Simulation summary

At the SevenNet-0 (machine-learned potential) level, C2 Hf1 Si1 (space group P3m1, #156) shows a heat of formation of -0.2 eV atom⁻¹.
According to MACE-MPA-0 (machine-learned potential), TaNb7N8 (space group P2/m) has a heat of formation of -1.0 eV atom⁻¹.
According to DFT-PBEsol, ordered Hf0.5Ti0.5NbO4 (space group Pmm2, #25) has a heat of formation of -2.9 eV atom⁻¹.
According to PET-MAD-S 1.6 (machine-learned potential), ordered KGeP0.5Sb0.5 (space group P3m1, #156) has a heat of formation of -0.3 eV atom⁻¹.
At the MACE-MPA-0 (machine-learned potential) level, Ba3 In2 O3 Te3 (space group Imm2, #44) shows a heat of formation of -1.5 eV atom⁻¹.
According to MACE-MPA-0 (machine-learned potential), Co1 In3 Lu2 (space group P63/mmc, #194) has a heat of formation of -0.2 eV atom⁻¹.
According to DFT (LDA), tantalum(IV) selenide (space group R-3m, #166) has a heat of formation of -0.8 eV atom⁻¹.
At the PET-OMat-S (machine-learned potential) level, Si1 Ta1 (space group Cmmm, #65) shows a heat of formation of -0.2 eV atom⁻¹.
According to PW91, Cd4 S6 Si1 (space group Cc, #9) (remark: doubtful: it includes the strain energy of another functional's geometry) has a heat of formation of -0.6 eV atom⁻¹.
At the optB86b-vdW level, C5 Ge1 Si6 (space group Pmm2, #25) (remark: doubtful: it includes the strain energy of another functional's geometry) shows a heat of formation of 0.0 eV atom⁻¹.
According to LAK, Ag1 Ba1 In2 Ir1 (space group I4mm, #107) (remark: doubtful: it includes the strain energy of another functional's geometry) has a heat of formation of -0.2 eV atom⁻¹.
At the PBE+U level, Ca1 Na1 O4 V1 (space group Cmcm, #63) shows a heat of formation of -2.8 eV atom⁻¹.
According to MACE-MPA-0 (machine-learned potential), ordered In0.5Al0.5N (space group Pmmn, #59) has a heat of formation of -0.4 eV atom⁻¹.
At the DFT-PBEsol level, Ge1 S4 Sc2 (space group I-4m2, #119) shows a heat of formation of -1.4 eV atom⁻¹.
At the PBEsol+D3 level, Br1 In2 P1 (space group R3m, #160) shows a heat of formation of -0.2 eV atom⁻¹.
According to PBE+U, Bi2 Co2 La1 O7 (space group Cmc21, #36) has a heat of formation of -2.0 eV atom⁻¹.
According to DFT-PBEsol, Ag1 Br6 Cs2 Y1 (space group P4/mmm, #123) has a heat of formation of -1.7 eV atom⁻¹.
At the r²SCAN+SOC level, Ag1 Cs2 F6 Pd1 (space group Fm-3m, #225) (remark: doubtful: it includes the strain energy of another functional's geometry) shows a heat of formation of -2.1 eV atom⁻¹.
Measurements on PdSi (Pnma) find a formation enthalpy of -57.7 kJ/mol (298 K). According to DFT-PBEsol, orthorhombic palladium monosilicide has a heat of formation of -0.6 eV atom⁻¹.
According to PBE+U, Sr2MnNiO5 (space group Ima2) has a heat of formation of -2.3 eV atom⁻¹.
According to DFT (r2SCAN), ordered Ge0.5Si0.5ZrO4 (space group Imm2, #44) has a heat of formation of -2.9 eV atom⁻¹.
According to DFT (LDA), Cr5 N7 W2 (space group P-6m2, #187) (remark: doubtful: it includes the strain energy of another functional's geometry) has a heat of formation of -0.8 eV atom⁻¹.
At the PET-MAD-S 1.6 (machine-learned potential) level, C1 Ge1 Sn4 (space group Cm, #8) shows a heat of formation of 0.4 eV atom⁻¹.
At the DFT (r2SCAN) level, Pt2SSe3 (space group P3m1) (remark: doubtful: it includes the strain energy of another functional's geometry) shows a heat of formation of -0.4 eV atom⁻¹.
According to DFT (r2SCAN), Ge1 Ni3 Pt1 Si3 (space group Pm, #6) has a heat of formation of -0.5 eV atom⁻¹.
At the DFT-PBE level, Al4 Ga1 In2 P7 (space group Imm2, #44) shows a heat of formation of -0.5 eV atom⁻¹.
At the DFT (r2SCAN) level, Ti4CrFe2Ir (space group R3m) (remark: doubtful: it includes the strain energy of another functional's geometry) shows a heat of formation of -0.4 eV atom⁻¹.
At the DFT-PBE level, Hg1 Pb1 Te4 Zn2 (space group Cm, #8) shows a heat of formation of -0.3 eV atom⁻¹.
At the DFT-PBEsol level, As2 Cu3 I2 Ta1 (space group Cc, #9) shows a heat of formation of -0.1 eV atom⁻¹.
At the PBE+U level, Cd1 Co1 O4 V1 (space group Pmmn, #59) shows a heat of formation of -1.8 eV atom⁻¹.
According to DFT-PBE, La1 Nb1 O6 Rb1 Ti1 (space group F-43m, #216) (remark: doubtful: it includes the strain energy of another functional's geometry) has a heat of formation of -2.8 eV atom⁻¹.
According to DFT (LDA), Cd2 Hg1 S2 Se1 (space group P3m1, #156) has a heat of formation of -0.5 eV atom⁻¹.